First-principles data

Task: estimate the DFT-HSE06 result for Bi substituting for Pt in a sheet of PtTe2 (1 in 12).
Answer: VBM depth below vacuum 5.12 eV

Task: estimate the DFT (LDA) result for the (100) surface of TiO2(B) (C2/m) (11.8 Å film).
Answer: VBM depth below vacuum 7.84 eV
In experiments on TiO2 (phase not stated), the ionisation energy is 7.3 eV.

Q: What does revPBE give for an atomically thin sheet of HfSSe (P3m1) (4 layers thick) (remark: doubtful)?
A: The VBM depth below vacuum is 5.51 eV.

Q: What does r²SCAN+D3(BJ)-ATM give for a (10-10) slab of Al6As5P (P31m) (film thickness 12.1 Å)?
A: The VBM depth below vacuum is 5.73 eV.

Q: What does RPBE give for the (10-10) surface of w-BN (P63mc) (6.6 Å film)?
A: The VBM depth below vacuum is 5.72 eV.

Q: What does vdW-DF-cx give for a (110) slab of diamond cubic silicon (Fd-3m) (9.6 Å layer with hydrogen surface passivation)?
A: The VBM depth below vacuum is 4.80 eV.

Task: estimate the DFT-PBE result for an atomically thin sheet of W2MoTe2SSe3 (remark: doubtful).
Answer: VBM depth below vacuum 4.89 eV

Task: estimate the DFT-PBE result for a (100) slab of Ga2S2Te (I41md) (film thickness 14.5 Å).
Answer: VBM depth below vacuum 5.33 eV